gaseous SeOF3, name: trifluorooxoselenium by ωB97X-D3(BJ) => r(Se-O) 1.576 Å, minimum Se–F distance between central atom and ligand 1.699 Å, longest centre–ligand distance r_max(Se–F) 1.785 Å, smallest angle subtended at selenium by two bonded fluorine atoms 89 degrees, maximum bond angle θ(F-Se-F) 146 degrees, smallest angle subtended at selenium by its fluorine and oxygen neighbours 106 degrees
gaseous Se(OH)⁺, triplet, cation of: hydroxoselenium by ωB97X-D3(BJ) => r(Se-O) 1.685 Å
gaseous Se(OH)2⁻, doublet, anion of: dihydroxoselenium by ωB97X-D3(BJ) => distance from central Se to ligand O 2.009 Å, O-Se-O bond angle 159 degrees
gaseous SeOBr⁻, triplet, anion of: bromooxoselenium by ωB97X-D3(BJ) (remark: a ground state's spin is unsure) => r(Se-O) 1.657 Å, r(Se-Br) 3.043 Å, Br-Se-O bond angle 180 degrees
gaseous SeOF⁻, singlet, anion of: fluorooxoselenium by ωB97X-D3(BJ) => r(Se-O) 1.670 Å, r(Se-F) 1.864 Å, F-Se-O bond angle 104 degrees